First-principles data

Task: estimate the HSE06 hybrid DFT result for CrSr$_{2}$N$_{3}$ (P-1).
Answer: theoretical least direct gap 2.01 eV

Q: What does HSE06 hybrid DFT give for tetragonal RbNdTe4 (P4/nbm, No. 125) (remark: 4f levels left out)?
A: The theoretical least direct gap is 1.58 eV.

Task: estimate the r2SCAN+U result for NiLiO$_{2}$ (C2/m).
Answer: volume 8.4 Å³ per atom

Q: What does r2SCAN meta-GGA give for CaBaLi$_{2}$N$_{2}$ (Pmn2$_{1}$)?
A: The magnetic moment is 0.00 μB per atom.

Q: What does r2SCAN meta-GGA give for ThCN (C2/c)?
A: The formation energy is -1.14 eV per atom.

Task: estimate the r2SCAN meta-GGA result for Al$_{3}$NiCo$_{3}$Fe (R-3m).
Answer: formation energy -0.48 eV per atom

Task: estimate the r2SCAN meta-GGA result for EuThB$_{2}$O$_{6}$ (R-3).
Answer: volume 13.8 Å³ per atom

Task: estimate the r2SCAN meta-GGA result for SnAuF$_{6}$ (P-1).
Answer: formation energy -2.01 eV per atom